DFT results

monoclinic CdSbI (P21/m)
functional: TASK
me*: 0.21 mₑ

Bi2STeI2 (Pm), sheet, 1 layer
functional: LDA
me*: 0.23 mₑ

trigonal SnPb2STe2 (P-3m1)
functional: r2SCAN
me*: 0.15 mₑ

cubic ordered Zr0.75Ti0.25NiGe (P-43m)
functional: r2SCAN+rVV10
me*: 0.74 mₑ

orthorhombic ordered CdS0.4Te0.6 (Imm2)
functional: r2SCAN
me*: 0.10 mₑ

In2Se2S3 (C2/m)
functional: rev-vdW-DF2
me*: 0.21 mₑ

monoclinic Cd2BaRb2SeS3 (Cm)
functional: PBEsol
me*: 0.27 mₑ

rhombohedral AuNaBr2 (R-3m)
functional: vdW-DF2
me*: 0.43 mₑ